Calculations on Sc2Hf3B2C4 (010) (space group Cmcm) with DFT (r2SCAN) yield a workfunction of 2.40 eV.

With DFT (PBEsol), we obtain for TiTaN3 (021) (space group Cmcm) a workfunction of 3.90 eV.

Calculations on CoAl3 (10-12) (space group P63/mmc) (nonmagnetic calculation) with DFT (r2SCAN) yield a workfunction of 4.20 eV.

Calculations on Ni3Pd4 (001) (space group C2/m) with DFT (r2SCAN) yield a workfunction of 4.70 eV.

With DFT (r2SCAN), we obtain for Heusler Co2MnSn (110) a workfunction of 4.48 eV.

With r2SCAN+rVV10, we obtain for ReTe3 (100) (space group Im-3) a workfunction of 4.75 eV.

Calculations on Ta3AlC (010) (space group Cmcm) with DFT (r2SCAN) yield a workfunction of 4.32 eV.

With DFT (r2SCAN), we obtain for Zr3As2 (001) (space group Pnma) a workfunction of 3.68 eV.

Calculations on the (401) surface of SrCaN (space group C2/m) with r2SCAN+rVV10 yield a workfunction of 2.89 eV.

Calculations on Ga2Al7 (031) (space group Immm) with DFT (r2SCAN) yield a workfunction of 4.14 eV.

With DFT (r2SCAN), we obtain for AgMoO3 (210) (space group Pm-3m) a workfunction of 4.70 eV.

With DFT (r2SCAN), we obtain for Zr9Ta7N24 (0001) (space group R-3) a workfunction of 5.55 eV.

Calculations on Cs2Ba (10-11) (space group P63/mmc) with r2SCAN+rVV10 yield a workfunction of 2.13 eV.

Calculations on the (101) surface of LiTa3Os4 (space group I4/mmm) with DFT (r2SCAN) yield a workfunction of 4.26 eV.

With DFT (r2SCAN), we obtain for SnGe2 (01-13) (space group P-3m1) a workfunction of 4.58 eV.

With DFT (r2SCAN), we obtain for Zr4TlC2 (10-11) (space group P63/mmc) a workfunction of 3.55 eV.

Calculations on the (02-21) surface of SrSn2Bi (space group R-3m) with r2SCAN+rVV10 yield a workfunction of 3.24 eV.

With r2SCAN+rVV10, we obtain for La2CuN3 (114) (space group Immm) a workfunction of 2.54 eV.

Calculations on Ti2Ta2AlC3 (10-14) (space group R-3m) with DFT (r2SCAN) yield a workfunction of 4.21 eV.

With DFT (r2SCAN), we obtain for the (112) surface of MnGaGe (space group P4/nmm) a workfunction of 4.27 eV.

With DFT (r2SCAN), we obtain for La5Ge3 (11-1) (space group C2/m) a workfunction of 2.51 eV.

With DFT (r2SCAN), we obtain for Ni13Pd2 (01-1) (space group P-1) a workfunction of 4.58 eV.

Calculations on Ta2WTe (001) (space group P4/nmm) with r2SCAN+rVV10 yield a workfunction of 3.98 eV.

Calculations on VNi12CuZn2 (114) (space group P4/mmm) with DFT (r2SCAN) yield a workfunction of 4.94 eV.

Calculations on Sn2Te2Se (0001) (space group R-3m) with DFT (r2SCAN) yield a workfunction of 4.90 eV.

With DFT (r2SCAN), we obtain for FeCo6Ge3 (10-1) (space group P21/m) a workfunction of 4.61 eV.

Calculations on Ta4PtZn2 (11-21) (space group P6/mmm) with DFT (r2SCAN) yield a workfunction of 4.04 eV.

Calculations on Hf6Ag2Hg4N3 (001) (space group C2/m) with DFT (r2SCAN) yield a workfunction of 4.47 eV.

With DFT (r2SCAN), we obtain for La2Y3Ge3 (10-12) (space group P63/mcm) a workfunction of 3.06 eV.

Calculations on Fe2Pd2PtAl (111) (space group P2/m) with DFT (r2SCAN) yield a workfunction of 4.75 eV.

With DFT (r2SCAN), we obtain for the (100) surface of ScPt2In2 (space group Pmmn) a workfunction of 4.21 eV.

Calculations on the (112) surface of L10 PdZn (space group P4/mmm) with DFT (r2SCAN) yield a workfunction of 4.48 eV.